Calculated properties

Compound  Space group  System  experiment  Functional  Remark  Result
LaAlO3  Imma  +1.2% biaxial strain in the (001) plane  unstrained LaAlO3 (perovskite): band gap 5.6 eV (d-state bandgap)  PBEsol  -  calculated electronic band gap 3.77 eV
SnI2  -  sheet  -  HSE06  -  calculated E<sub>g</sub> (direct) 3.060 eV
cubic NiCdCuAl  F-43m  -  -  PBEsol  -  mean atomic volume 13.7 Å^3/atom
GaAl2SbAs2  I-4m2  at 4 GPa  -  PBE  doubtful  effective mass of electrons 0.18 m0
hcp hafnium  P6<sub>3</sub>/mmc  -  -  LDA  without LO-TO splitting  highest phonon wavenumber at q = 0 (without LO–TO splitting) 112 cm^-1
tetragonal Ba<sub>2</sub>TiNbO<sub>6</sub>  P4/mmm  -  -  SevenNet-0 (machine-learned potential)  without LO-TO splitting  highest phonon wavenumber at q = 0 (without LO–TO splitting) 461 cm^-1
SiO2  I41/amd  +1.5% biaxial strain in the (100) plane  -  BKS (force field)  -  strain energy per atom 7.242 meV atom⁻¹; half-trace of the in-plane stress tensor (compression negative) 9.134 GPa
monoclinic Li<sub>2</sub>GaAlO<sub>4</sub>  C2/m  +3% biaxial strain in the (010) plane  -  PBE  -  m<sub>h</sub>* (harmonic average over directions) 1.152 m0
cubic RuSi<sub>2</sub>  Fm-3m  -  -  PET-MAD-S 1.6 (machine-learned potential)  doubtful: the cell is unstable against strain in DFT  elastic stiffness coefficient c<sub>11</sub> 137.1 GPa; elastic stiffness coefficient c<sub>12</sub> 142.2 GPa; elastic stiffness coefficient c<sub>44</sub> -32.79 GPa
trigonal NbMoCSi  P3m1  -  -  PBEsol  -  mean atomic volume 13.0 Å^3/atom
monoclinic MgZn<sub>5</sub>O<sub>6</sub>  Cm  -1.2% biaxial strain in the (001) plane  -  PBE  -  effective mass of electrons 0.19 m0
PbZnSSe  P3m1  -  -  PBE  -  effective mass of electrons 0.78 m0